Crystal; Case; Theory; Remark; Transition-state level, with the zero of energy at the separated reactants [eV]; Barrier height measured from the adsorbed state [eV]; TS energy on the inhibited surface relative to that on the uninhibited surface, each at its best site [eV]; ΔEr for forming the adsorbed products from the non-interacting reactants [eV]; Overall reaction energy, separated reactants to separated products [eV]
a-HfO2 with an OH site density of 6.7 sites/nm²; "reaction O-H* + HfCl4 → O-HfCl3* + HCl at a full inhibitor layer of dichlorodimethylsilane (bound by SiMe2Cl2 + H* → SiC2H6Cl* + HCl; 3.3 per nm²), 1.19 nm² cell"; r2SCAN+rVV10; "not checked against measurements; one patch of a glass that a learned potential made"; 1.33; 2.01; 2.97; 0.07; 0.33